| compound | space group | case | method | remark | result |
|---|---|---|---|---|---|
| ordered AlTa₀.₅Nb₀.₅O₄ | C2 | - | r2SCAN | - | unit cell dimension a 6.308 Å; lattice constant b 10.10 Å; cell parameter along the c axis 4.697 Å |
| ordered Ba₁.₅Ca₀.₅Mg(110) | P4/mmm | 9.0 Å film | PBEsol | - | electronic DOS in a window of about ±0.2 eV centered on the Fermi energy 1.449 states/eV per atom |
| lithium metagallate | I4̄2d | neutral V_O, 32-atom cell, from the pure elements | r²SCAN+rVV10 | doubtful: it includes the strain energy of another functional's geometry | formation energy E_f 4.65 eV |
| BaScSi | P4/nmm | Al substituting for Si, 1 in 8 | r2SCAN | - | ΔE_sub 1.06 eV |